Simulation summary

Crystal  Symmetry  Case  Theory  Remark  Result
clean InP(110)  -  reaction GeH4(g) → GeH3* + H* (dissociative adsorption; GeH3 goes to the In atom and H to the P atom) at two bonded surface atoms (bare In and bare P), 1.47 nm² cell  ωB97M-V//r2SCAN+rVV10  not checked against measurements  adsorption energy prior to reaction, negative for binding -0.39 eV; overall reaction energy, from the separated reactants to the product -0.46 eV; reaction energy at the most stable site found, from separated reactants to product -0.90 eV
amorphous InGaZnO_x (In/Ga/Zn molar ratio 1/3/6)  -  O atom (bonded to 2 Ga and 1 Zn; 2.68 Å from the defect) at an O vacancy holding two H (charge +2; as one H on metal and a hydroxyl; the missing O was bonded to 2 Ga and 1 Zn; nearest metals Ga at 1.8 Å, Ga at 1.9 Å, Zn at 2.6 Å, Zn at 3.2 Å and Ga at 3.4 Å)  LAK on r2SCAN geometries  such values missed their lab check; a learned potential made the glass  ¹⁷O NMR quadrupolar coupling parameter C_Q 5.51 MHz
Ti diffusion along the Σ13 (31-40)[0001] symmetric tilt grain boundary in hcp Ru  -  -  r2SCAN  this method missed its lab check  E(substitutional Ti) − E(most stable Ti state there) 0.00 eV; relative stability of the Ti_Ru–V_Ru pair (energy above the most stable Ti state there) 1.51 eV; excess energy of interstitial or interstitialcy Ti over the most favorable Ti state there 2.05 eV
a-Ga-Zn-O (cation ratio Ga:Zn = 1:2)  -  O atom (bonded to 1 Ga and 2 Zn; to 2 Ga and 2 Zn without the defect; 2.01 Å from the defect) at an O vacancy (charge +2; the missing O was bonded to 3 Zn; nearest metals Zn at 2.1 Å, Zn at 2.7 Å, Zn at 2.7 Å, Ga at 3.2 Å and Zn at 3.3 Å)  r2SCAN  not checked against measurements; a learned potential made the glass; includes a lasting rearrangement of the glass; without the cell's charged background, about 0.2 eV higher per unit of positive charge; with the core hole its sign may differ  initial-state O 1s binding energy relative to the average for oxygen in the defect-free film 0.12 eV; initial-state contribution to the O 1s binding energy shift, referenced to the same atom with no defect present 0.17 eV
a-In-Zn-O (cation ratio In:Zn = 1:5)  -  O atom (bonded to 2 In and 2 Zn; 3.04 Å from the defect) at interstitial H (charge -1; as H on metal; nearest metals In at 1.8 Å, Zn at 1.8 Å, Zn at 2.8 Å, Zn at 2.9 Å and Zn at 3.0 Å)  LAK on r2SCAN geometries  such values missed their lab check; a learned potential made the glass; usually not the lowest form at this charge  ¹⁷O NMR quadrupolar coupling parameter C_Q 1.67 MHz
amorphous InGaZnO_x (In/Ga/Zn molar ratio 1/4/1)  -  O atom (bonded to 3 Ga; 3.29 Å from the defect) at an O vacancy (charge 0; the missing O was bonded to 1 In, 1 Ga and 1 Zn; nearest metals Ga at 1.5 Å, In at 1.6 Å, Zn at 2.2 Å, Ga at 3.3 Å and Ga at 3.6 Å)  r2SCAN  not checked against measurements; a learned potential made the glass; with the core hole its sign may differ  initial-state O 1s binding energy relative to the average for oxygen in the defect-free film -0.22 eV; initial-state contribution to the O 1s binding energy shift, referenced to the same atom with no defect present 0.08 eV
SiH3N(CH3)2* → N(CH3)2* + SiH3* on tetragonal MoSi2(112) (Si-terminated) with 16.9 Si/nm² preadsorbed  -  slab cell with a surface area of 1.24 nm²  optB88-vdW//rev-vdW-DF2  the same calculation in rev-vdW-DF2 missed its lab check on clean surfaces' barriers; the layer has a lower arrangement that the search missed; the surface itself rearranges; the layer rearranges into a lower form than its reference  transition-state energy relative to the gas-phase reactant -0.85 eV; difference in gas-referenced transition-state energy between the covered and clean surfaces (covered − clean) -0.02 eV
niobium metal  Im-3m  Nb-site W impurity at the screw dislocation (b = 1/2⟨111⟩), slip vector 1/2⟨111⟩, line sense along ⟨111⟩, one defect per 8.5 Å of dislocation length  PBEsol  -  nearest-neighbor distance of W in the bulk 2.80 Å; Löwdin charge of W in the bulk 0.12 e